DFT results

- short-circuited W(110)/wurtzite AlN(0001)/W(110) capacitor, 8 cation planes thick, bcc W strained to fit the film, abrupt single-domain model, polarized from bottom to top, with one N moved from the film's outermost layer into the electrode at the top interface, one per 42 Å², neutral cell: RPBE on r2SCAN+rVV10 geometries (remark: not checked against measurements) net energy of relocating that N atom into the electrode 3.18 eV